Simulation summary

A surface Ti atom (bonded to H and 5 N; 0.1 Å below the adsorbate-free surface's top heavy atom) beside intact adsorbed SiH(NMe2)3 on clean (100)-oriented TiN surface (θ = 0.86 nm⁻²) was studied in r2SCAN on r2SCAN+rVV10 geometries, where its Bader charge of Ti (ground state) equals 1.82 e and its Bader charge of Ti (with the core hole, counting its charge) equals 1.43 e.

A surface Ti atom (bonded to 5 Si, and to Cl of the adsorbate; 0.1 Å above the adsorbate-free surface's top heavy atom) beside adsorbed atomic Cl on bare TiSi₂ (001) substrate (C54 phase) (θ = 0.64 nm⁻²) was studied in r2SCAN on r2SCAN+rVV10 geometries (remark: the thin slab distorts; the surface is metastable, as it has a lower form; includes a rearrangement of the slab; a bond of the surface opens), where its Bader charge of Ti (ground state) equals 1.28 e and its Bader charge of Ti (with the core hole, counting its charge) equals 0.86 e.

Within DFT (r2SCAN), a Ti atom (bonded to 5 N at 2.05 to 2.13 Å; 2.2 Å from the defect's centre; 2.0 Å into the electrode from the electrode's outer plane) at an N vacancy (4.3 Å into the electrode from the electrode's outer plane) in a stack of TiN(001)/a-HfO₂/TiN(001) stack with 5.2 extra O atoms per nm² (remark: one small model of the interface; the stack has a lower, rebuilt form; includes a wider rearrangement of the stack) is found to have a Bader charge of Ti (ground state) of 1.66 e.

Within DFT (r2SCAN), F on O's site next to Mg on Ti's site in anatase TiO2 (I41/amd) (charge -1, atom: Ti with 5 O at 1.83 to 2.03 Å and 1 F at 2.07 Å, 2.1 Å from the defect) is found to have a Bader charge of Ti (ground state) of 2.31 e and a change in the Bader charge of Ti (from the perfect crystal) of -0.02 e.